Simulation summary

1. HfSSe on HfSe2 with the Se plane at the interface (Se-Hf-S upward), AbC BcA stacking, stacking notation starts at the bottom, capitals mark anions, common in-plane lattice imposed on the layers: HSE06-D3(BJ) on r2SCAN+rVV10 geometries (remark: not checked against measurements; sensitive to the layer spacing, which this method didn't relax) stacking energy relative to AbC AbC 38.90 meV per unit cell